formula & symmetry & system & theory & median energy of the optical transitions [eV] \\
\hline
CuAlO2 & R-3m & - & r²SCAN & 7.958 \\
RbIO$_3$ & Pmn2$_1$, orthorhombic & fixed CsIO$_3$ cell & HLE17 & 7.390 \\
BiNbO$_4$ & C2, monoclinic & fixed BiVO$_4$ cell & vdW-DF2 & 7.045 \\
Sr$_3$Sc$_2$O$_5$Te & P4/mmm, tetragonal & - & M11-L & 6.812 \\
CdI2-type SnSe$_2$ & - & - & PBEsol+D3(BJ) & 2.884 \\
Li$_2$SrPbP$_2$ & P$\bar{3}$m1, trigonal & - & HSE06+BSE & 2.663 \\
cubic AlNaRb2Cl6 & Fm-3m & - & TASK & 13.05 \\
GeBiO2I & I4mm & - & r²SCAN & 5.390 \\